Al2Ti [Cmmm], interstitial C next to a vacancy of Ti, with the a axis shorter than b by RPBE + defect scattering theory (remark: not checked against measurements) → direction-averaged residual resistivity per atomic percent in the dilute limit 49.9 μΩ cm per at.%
orthorhombic HfAl [Cmcm, orthorhombic], nitrogen–vacancy defect pair (N(i)–V(Hf)) by PBEsol + defect scattering theory (remark: not checked against measurements; only metastable, as the same atoms are lower as a pair) → direction-averaged residual resistivity per atomic percent in the dilute limit 51.2 μΩ cm per at.%
CoSi2 [Fm-3m], Sn on Si's site near Si on Co's site by PBEsol + defect scattering theory (remark: not checked against measurements) → residual resistivity per atomic percent in the dilute limit 7.97 μΩ cm per at.%
orthorhombic palladium monosilicide [Pnma, orthorhombic], rearranged defect that replaces one Si with N by PBEsol + defect scattering theory (remark: not checked against measurements; less reliable, as a host atom has left its site; may depend on the cell's size) → direction-averaged residual resistivity per atomic percent in the dilute limit 45.9 μΩ cm per at.%